[PBE] Mg5Zn3S8 in R3m: mean electron effective mass = 0.40 m_e